[r2SCAN meta-GGA] orthorhombic Nb5B6 [No. 65], (111) surface: surface energy = 3.0 J/m2
[r2SCAN meta-GGA] Fe3Ni2 [P4/mmm], (001) surface: surface energy = 2.5 J/m2
[r2SCAN meta-GGA] cubic CaCu3Ni4O12 [No. 204], (100) surface: surface energy = 2.0 J/m2
[r2SCAN meta-GGA] Ag2CdSiSe3S [P1], (011) surface: surface energy = 0.3 J/m2
[r2SCAN meta-GGA] monoclinic Lu2MnSn2 [No. 12], (31-1) surface: surface energy = 1.0 J/m2
[r2SCAN meta-GGA] monoclinic hexavanadium tridecaoxide [No. 12], (001) surface: surface energy = 0.4 J/m2
[r2SCAN meta-GGA] hexagonal Zr2RuAl3 [No. 194], (20-21) surface: surface energy = 1.9 J/m2
[r2SCAN+rVV10] tetragonal thallium indium diselenide [No. 140], (100) surface: surface energy = 0.3 J/m2
[r2SCAN meta-GGA] hexagonal dinickel germanide [No. 194], (11-24) surface, no spin: surface energy = 1.6 J/m2
[r2SCAN meta-GGA] cubic Fe7Ir [No. 229], (110) surface: surface energy = 2.5 J/m2
[r2SCAN meta-GGA] Li2Pd [P6/mmm], (11-20) surface: surface energy = 0.8 J/m2
[r2SCAN meta-GGA] tetragonal BaMg4Si3 [No. 123], (112) surface: surface energy = 0.9 J/m2